Simulation summary

formula	symmetry	theory	result
ThMnCu4	F-43m	DFT (r2SCAN)	heat of formation -0.11 eV per atom
BaZn3Al2	Cmcm	DFT (r2SCAN)	G 40 GPa; modulus of elasticity in tension 97 GPa
CuNbMo2Se6	P2/m	r²SCAN+rVV10	heat of formation -0.72 eV per atom
CsTiO2	I-42d	r²SCAN+U	magnetic moment 0.00 Bohr magnetons per atom
CsLa3Eu2	P-3m1	r²SCAN+rVV10	maximum atomic magnetic moment μ_max 7.40 μ_B; μ_0M 0.00 T; absolute value of the spin polarization at E_F 0.00 %; E(lowest non-FM order) − E(FM) -88.3 meV per magnetic atom
NiPdPb3	Pnma	DFT-PBEsol	heat of formation -0.04 eV per atom
W3Rh2SiC	Fd-3m	DFT (r2SCAN)	heat of formation -0.22 eV per atom
Sc4As3Se	Cmmm	DFT (r2SCAN)	mass density 4.91 g cm⁻³; ΔE vs. competing phases 1 meV per atom; cohesive energy per atom 5.10 eV per atom; total DOS at the Fermi energy 0.24 per eV per atom